First-principles data

- reaction COOH* → CO* + OH* on Ni-terminated δ-Ni2Si(100) (axes b < a < c): RPBE//rev-vdW-DF2 activation barrier relative to the adsorbed reactant 0.23 eV
- H-covered GaN(000-1) surface, reaction GaCH3(g) + H* → GaH(CH3)* (insertion in a surface bond) at a surface N atom, three-quarters of the surface atoms H-terminated, A = 1.05 nm² per cell: ωB97M-V//r2SCAN+rVV10 (remark: not checked against measurements) ΔE_ads before reaction (negative if bound) -1.24 eV, reaction energy ΔE, separated reactants → product -1.37 eV
- aqueous cleavage of the In-O bond of [In(OH)3-OSi(OH)3]⁻ (a cluster model of a silicate of In) by acid hydrolysis with H3O⁺, 3 more waters included explicitly, 1 mol dm⁻³ etchant, proceeds by hydrolysis: PBE0-D3(BJ)/SMD//B3LYP-D4 (remark: this method missed its lab check; includes the metal's uptake of water; the metal may hold too few waters; forms with a further bridge, which can be much lower, were left out) G_rel of the reactant complex (RC) at 25 °C, with the infinitely separated reactants set to zero -48.5 kJ mol⁻¹, G(TS) − ΣG(isolated reactants) for In–O bond cleavage at 25 °C -15.1 kJ mol⁻¹, product-complex free energy at 25 °C, referenced to the free reactants -38.1 kJ mol⁻¹
- Al–Au pair (neutral atoms, isolated), lowest unrestricted SCF solution located: scalar-relativistic r2SCAN (remark: spin-contaminated, so the true ground state's may differ) net unpaired electron count at an internuclear distance of 1 Å 2
- OBO* → BO* + O* on Ru(10-15): optB88-vdW//rev-vdW-DF2 (remark: not checked against measurements) ΔE_rxn (species adsorbed separately) -0.19 eV
- ZrO2:Ca (3.12 cat%) in the monoclinic P21/c phase with compensating V_O on 1.56% of sites, on a (001) polar-phase template at +3% epitaxial strain, in its own energetically favored orientation, one Zr31CaO63 quasirandom configuration: HSE06 on r2SCAN+rVV10 geometries (remark: not checked against measurements) relative energy with respect to the ferroelectric Pca2_1 film -121.2 meV per formula unit
- Hf(NMe2)4 adsorbed on bare anatase TiO2(101), non-dissociative adsorption, θ = 0.52 nm⁻²: r2SCAN+rVV10 (remark: partly dissociated, with a bond stretched by over 18%) shortest adsorbate–surface Hf–O distance 2.08 Å, shortest adsorbate–surface N–Ti distance 2.10 Å, largest adsorption-induced change in Hf-N bond length 0.370 Å, largest adsorption-induced change in C-N bond length 0.035 Å, largest adsorption-induced change in C-H bond length -0.014 Å
- Ar–Ge pair (neutral atoms, isolated), minimum-energy electronic state among those found: scalar-relativistic r2SCAN highest occupied one-electron energy level at an internuclear separation of 1.8 Å -3.89 eV, highest occupied one-electron energy level at an internuclear separation of 2 Å -4.03 eV, highest occupied one-electron energy level at an internuclear separation of 2.2 Å -4.17 eV, highest occupied one-electron energy level at an internuclear separation of 2.4 Å -4.29 eV, highest occupied one-electron energy level at an internuclear separation of 2.6 Å -4.40 eV, highest occupied one-electron energy level at an internuclear separation of 2.8 Å -4.48 eV
- N occupying the oxygen site in underdense a-InGaZnO4 (ρ = 5.53 g cm⁻³), at an O site originally bonded to Ga at 1.88 Å, Zn at 1.99 Å, Ga at 2.02 Å, In at 2.31 Å, Fermi level at the conduction band minimum, against ½N2 and ½O2: DD-PBE0 (remark: a learned potential made the glass; not checked against measurements, and a related check on crystals missed; a single hole may be bound too weakly; one site in one model) formation energy of the defect in the 0 charge state 4.90 eV
- silicon dioxide, O primary knock-on atom (PKA), α-quartz structure, PKA coordinated by 2 Si, 180-atom supercell, T = 0 K, recoil direction ~3° from [000-1] and 45° from the direction to a bonded neighbor, impact parameter 1.2 Å to the Si atom 1.1 Å ahead, single trajectory at a PKA energy of 20.6 eV: r2SCAN molecular dynamics distance between the recoiling atom and its original site 28.74 fs into the recoil 2.85 Å, distance between the recoiling atom and its original site 43.43 fs into the recoil 3.42 Å, distance between the recoiling atom and its original site 61.92 fs into the recoil 3.49 Å, distance between the recoiling atom and its original site 95.67 fs into the recoil 3.34 Å, distance between the recoiling atom and its original site 140.51 fs into the recoil 3.33 Å, distance between the recoiling atom and its original site 207.79 fs into the recoil 3.28 Å
- Σ41 (338)[1-10] symmetric tilt grain boundary in bcc Nb: RPBE (remark: not checked against measurements; may depend on the cell's size) separation work 3.56 J m⁻²
- gas-phase reaction SnF4(py) → SnF4 + pyridine, py: pyridine: ωB97M(2)//PBE0-D3(BJ) (remark: not checked against measurements) BDE at 298 K 125.1 kJ mol⁻¹
- bare Pt(111) surface, ordered monolayer of the thiol C8H18S (R-SH → RS* + ½ H2, R = octyl): r2SCAN+rVV10 on rev-vdW-DF2 geometries (remark: not checked against measurements; a small difference, which magnifies errors) ΔE_rxn per additional molecule for a coverage change from 3.75 to 4.28 nm⁻² (exothermic if negative) -1.6 eV, ΔE_rxn per additional molecule for a coverage change from 4.28 to 5.00 nm⁻² (exothermic if negative) -1.4 eV
- Ga-site-doped InGaZnO4 (R3m, Ti/(Ti + Ga) = 4 at.%, N_Ti = 4.9×10²⁰ cm⁻³), Ga and Zn on separate crystal planes, periodically arranged neutral dopants, cell fixed to the undoped r2SCAN one, spin-orbit interaction omitted: LAK on r2SCAN geometries (remark: not checked against measurements) carrier group velocity at the Fermi surface divided by that of the pristine host band, corrected for the array's zone folding 0.98, Fermi-surface spectral weight of the unfolded band 99 %, projection of the band onto Ti atoms at the Fermi surface 0.3 %, pre-doping band weight on the replaced atom at EF 0.7 %
- bixbyite scandium(III) oxide, Cl–vacancy complex (Cl_O–V_O), in the lowest-energy configuration along its migration path: r2SCAN (remark: a rival form or path lies close; not checked against measurements) relaxation volume in charge state +3 with the Fermi level at the valence band maximum 13.5 Å^3, V_rel (q = +3, EF = CBM) 17.5 Å^3
- bare Cu(111), one impact of a neutral 25 eV Ar atom, incident along the normal, on a line that passes 0.71 Å from Cu at the top and 1.90 Å from Cu at the top, slab at 0 K, at the moment of the greatest force on the projectile: r2SCAN+rVV10 on r2SCAN geometries (remark: not checked against measurements; one trajectory, not a mean) P.E. w.r.t. the resting slab and a non-interacting projectile 13.66 eV
- a-In–Ga–Zn–O with cation ratio In:Ga:Zn = 2:1:1, O atom (bonded to 1 In, 1 Ga and 1 Zn; 2.61 Å from the defect) at an O vacancy holding two H (charge 0; as two H on metals; the missing O was bonded to 2 Ga and 1 Zn; nearest metals Ga at 1.9 Å, Zn at 1.9 Å, Ga at 2.2 Å, Ga at 2.8 Å and In at 3.6 Å): HSE06 on r2SCAN geometries (remark: such values missed their lab check; a learned potential made the glass; includes a lasting rearrangement of the glass) ¹⁷O quadrupolar coupling constant C_Q 5.70 MHz
- polar orthorhombic (Pca21) ZrO2, +1% biaxial strain in the (111) plane of the film: r2SCAN (remark: not checked against measurements) a-axis length 5.312 Å, cell length b 5.091 Å, unit-cell dimension along the c axis 5.113 Å
- clean InP(110), Cl atom (bonded to In of the surface) of reacted HCl (split into Cl (on In) and H (on P)), coverage 0.68 × 10¹⁴ cm⁻²: r2SCAN on r2SCAN+rVV10 geometries (remark: other products may be lower) ground-state q_Bader(Cl) -0.67 e, q_Bader(Cl) with the core hole (hole charge included) 0.04 e, increase in the adsorbate's Bader electron population with the core hole (an overestimate of the charge transfer) 0.29
- amorphous In-Ga-Zn oxide (In:Ga:Zn = 4:1:1), Ga atom (bonded to 6 O; 3.90 Å from the defect) at an O vacancy holding two H (charge 0; as two H on metals; the missing O was bonded to 3 In and 1 Zn; nearest metals In at 2.1 Å, In at 2.1 Å, In at 2.1 Å, In at 3.3 Å and In at 3.8 Å): r2SCAN (remark: not checked against measurements; a learned potential made the glass; includes a lasting rearrangement of the glass; with the core hole its sign may differ) Ga 1s BE shift (initial state only) vs. mean Ga BE of the defect-free film -0.08 eV, change in the atom's initial-state Ga 1s binding energy on introducing the defect -0.18 eV
- Ni(iPr-amd) adsorbed on Al/Ni-terminated NiAl(110), iPr-amd: N,N'-diisopropylacetamidinate: rev-vdW-DF2 net Bader charge of the adsorbate -0.95 e, ΔΦ (after minus before adsorption) at one adsorbate per 1.64 nm² -0.95 eV, highest harmonic vibrational frequency of the adsorbate 3156 cm^-1
- the aqueous cleavage of the Si-O bond of Si(OH)3-OGa(OH)2(H2O) (a cluster model of a silicate of Ga) by acid hydrolysis with H3O⁺, 3 further explicit waters, etchant at 1 mol/L, associative path: ωB97M-V/SMD//B3LYP-D4 (remark: this method missed its lab check; the change with temperature is unreliable; the metal has fewer neighbors than in many solids, so may react far more easily than its film; the metal may hold too few waters; forms with a further bridge, which can be much lower, were left out) Gibbs free energy barrier at 80 °C (largest rise from the reactants or any preceding minimum) 63.1 kJ mol⁻¹, log10 k (Eyring, per bond, k in s⁻¹, 80 °C, 1 M etchant) 3.5, Gibbs free energy barrier at 160 °C (largest rise from the reactants or any preceding minimum) 82.4 kJ mol⁻¹, log10 k (Eyring, per bond, k in s⁻¹, 160 °C, 1 M etchant) 3.0
- amorphous In-Ga-Zn oxide (In:Ga:Zn = 10:1:1), O atom (of a hydroxyl; neighbours Zn at 2.08 Å (which has 4 O), In at 2.18 Å (5 O), In at 2.35 Å (6 O); H at 0.985 Å; 0.99 Å from the defect) at interstitial H (charge +1; as a hydroxyl; nearest metals In at 2.5 Å, In at 2.7 Å, Zn at 2.7 Å, In at 2.9 Å and In at 3.1 Å): r2SCAN ΔSCF (remark: a learned potential made the glass; without the cell's charged background, about 0.2 eV higher per unit of positive charge) core-electron binding energy shift ΔCEBE of O 1s from the O mean in the defect-free film 1.90 eV
- w-aluminium nitride, Mo interstitial, direction-averaged value for charge-neutral defects: HSE06 (partly with r2SCAN force constants) + T-matrix and Boltzmann transport (remark: the same calculation in r2SCAN missed its lab check; from a small supercell, whose images affect the defect strongly) κ_lat(300 K) at a defect concentration of 1×10¹⁷ cm⁻³ 339 W/mK, κph (T = 300 K, n_def = 1 × 10¹⁸ cm⁻³) 331 W/mK, lattice heat conductivity for 1 × 10¹⁹ defects per cubic centimeter at 300 K 269 W/mK, lattice thermal conductivity at 300 K for a defect concentration of 1 × 10²⁰ cm⁻³ 122 W/mK, κ_lat(300 K) at a defect concentration of 1×10²¹ cm⁻³ 36.0 W/mK